zinc-blende Ge0.5Si0.5 in F-43m; TASK; calculated min. direct gap minus Eg (TASK mGGA) 1.69 eV